PBE0-D3(BJ)//ωB97X-D3(BJ) gives the gas-phase dissociative electron attachment e⁻ + SiMe2Et → SiMe2⁻ + C2H5 (remark: not checked against measurements) a minimum energy thermochemically required for the reaction at 0 K of 2.08 eV.
B2GP-PLYP-D3(BJ)//ωB97X-D3(BJ) predicts that the gas-phase dissociative electron attachment e⁻ + InMe2(iPr) → InMe2 + iPr⁻ (remark: not checked against measurements) has a minimum energy thermochemically required for the reaction at 0 K of 2.60 eV.
CCSD(T)//ωB97X-D3(BJ) gives AlBrI⁻ formation by electron attachment to gas-phase AlBr2I with loss of a neutral bromine atom (remark: not checked against measurements) a minimum energy thermochemically required for the reaction at 0 K of 1.57 eV.
B2GP-PLYP-D3(BJ)//ωB97X-D3(BJ) predicts that the gas-phase dissociative ionization e⁻ + SiMe3(NH2) → SiMe2(NH2)⁺ + CH3 + 2 e⁻ (remark: not checked against measurements) has a minimum energy thermochemically required for the reaction at 0 K of 9.43 eV.
B2GP-PLYP-D3(BJ)//ωB97X-D3(BJ) predicts that the gas-phase dissociative electron attachment e⁻ + RuMeF → RuMe⁻ + F (remark: not checked against measurements) has a minimum energy thermochemically required for the reaction at 0 K of 3.93 eV.
ωB97M-V//ωB97X-D3(BJ) gives the gas-phase dissociative electron attachment e⁻ + GeMe(OH) → Ge(OH) + CH3⁻ (remark: not checked against measurements) a minimum energy thermochemically required for the reaction at 0 K of 2.73 eV.
PBE0-D3(BJ)//ωB97X-D3(BJ) gives RuOCl3⁻ formation by electron attachment to gas-phase RuOCl4 with loss of a neutral chlorine atom (remark: not checked against measurements) a minimum energy thermochemically required for the reaction at 0 K of -2.22 eV.
r2SCAN-D4//ωB97X-D3(BJ) gives Mo(CO)3⁻ formation by electron attachment to gas-phase MoCl(CO)3 with loss of a neutral chlorine atom (remark: not checked against measurements) a minimum energy thermochemically required for the reaction at 0 K of 2.31 eV.
CCSD(T)//ωB97X-D3(BJ) predicts that the CoBr⁺ + CO + 2e⁻ channel in electron ionization of gas-phase CoBr(CO) (remark: not checked against measurements) has a minimum energy thermochemically required for the reaction at 0 K of 10.43 eV.
r2SCAN-D4//ωB97X-D3(BJ) predicts that the gas-phase ion-pair formation e⁻ + ZrCl3(NMe2) → ZrCl3⁻ + NMe2⁺ + e⁻ (remark: not checked against measurements; a ground state's spin is unsure; the ion is taken intact, though it has a lower isomer) has a minimum energy thermochemically required for the reaction at 0 K of 11.02 eV.
r2SCAN-D4//ωB97X-D3(BJ) gives the gas-phase ion-pair formation e⁻ + SiMe3I → SiMe3⁺ + I⁻ + e⁻ (remark: not checked against measurements) a minimum energy thermochemically required for the reaction at 0 K of 6.71 eV.
B2GP-PLYP-D3(BJ)//ωB97X-D3(BJ) predicts that the reaction TiCl(OH)(g) + e⁻ → Ti(OH)(g) + Cl⁻(g) (remark: not checked against measurements; a ground state's spin is unsure) has a minimum energy thermochemically required for the reaction at 0 K of 1.76 eV.
B2GP-PLYP-D3(BJ)//ωB97X-D3(BJ) gives the gas-phase ion-pair formation e⁻ + Al(vinyl) → Al⁺ + C2H3⁻ + e⁻ (remark: not checked against measurements) a minimum energy thermochemically required for the reaction at 0 K of 8.69 eV.
PBE0-D3(BJ)//ωB97X-D3(BJ) predicts that the gas-phase dissociative ionization e⁻ + MoO2Cl(NEtMe) → MoOCl(NEtMe)⁺ + O + 2 e⁻ (remark: not checked against measurements) has a minimum energy thermochemically required for the reaction at 0 K of 13.63 eV.
ωB97M-V//ωB97X-D3(BJ) gives the gas-phase dissociative ionization e⁻ + Zr(OMe)3(SMe) → Zr(OMe)3⁺ + SMe + 2 e⁻ (remark: not checked against measurements) a minimum energy thermochemically required for the reaction at 0 K of 9.50 eV.
r2SCAN-D4//ωB97X-D3(BJ) gives the gas-phase dissociative electron attachment e⁻ + GeF4(py) → GeF3(py)⁻ (as loosely held pieces) + F (py: pyridine) (remark: not checked against measurements) a minimum energy thermochemically required for the reaction at 0 K of 1.94 eV.
ωB97M-V//ωB97X-D3(BJ) predicts that the gas-phase dissociative electron attachment e⁻ + EtOH → OEt + H⁻ (parent molecule: ethanol) (remark: not checked against measurements; a structure keeps a stray imaginary mode) has a minimum energy thermochemically required for the reaction at 0 K of 3.56 eV.
r2SCAN-D4//ωB97X-D3(BJ) gives the ionizing collision of an electron with a free ZrO molecule yielding Zr + O⁺ + 2e (remark: not checked against measurements; a ground state's spin is unsure; an atom's spin-orbit lowering may be too small) a minimum energy thermochemically required for the reaction at 0 K of 21.64 eV.
r2SCAN-D4//ωB97X-D3(BJ) gives the gas-phase electron-impact dissociative ionization As(SiH3) + e⁻ → As⁺ + SiH3 + 2e⁻ (remark: not checked against measurements; an atom's spin-orbit lowering may be too small) a minimum energy thermochemically required for the reaction at 0 K of 12.41 eV.
B2GP-PLYP-D3(BJ)//ωB97X-D3(BJ) gives the gas-phase dissociative electron attachment e⁻ + GeMe(NMe2) → Ge(NMe2) + CH3⁻ (remark: not checked against measurements) a minimum energy thermochemically required for the reaction at 0 K of 2.70 eV.
r2SCAN-D4//ωB97X-D3(BJ) predicts that the dipolar dissociation (DD) channel e⁻ + TaF4Cl → F⁻ + [TaF3Cl]⁺ + e⁻ (gas phase) (remark: not checked against measurements) has a minimum energy thermochemically required for the reaction at 0 K of 10.11 eV.
CCSD(T)//ωB97X-D3(BJ) predicts that the gas-phase dissociative ionization e⁻ + GaMeI → GaI + CH3⁺ + 2 e⁻ (remark: not checked against measurements) has a minimum energy thermochemically required for the reaction at 0 K of 10.71 eV.
PBE0-D3(BJ)//ωB97X-D3(BJ) gives dissociative electron ionisation of an isolated C2HF3 molecule into C2F3⁺, atomic hydrogen and 2 outgoing electrons (parent molecule: trifluoroethylene) (remark: a ground state's spin is unsure) a minimum energy thermochemically required for the reaction at 0 K of 14.69 eV.
PBE0-D3(BJ)//ωB97X-D3(BJ) predicts that the gas-phase dissociative ionization e⁻ + IrCp(CO)(PH3) → IrCp(PH3) + CO⁺ + 2 e⁻ (remark: not checked against measurements) has a minimum energy thermochemically required for the reaction at 0 K of 17.18 eV.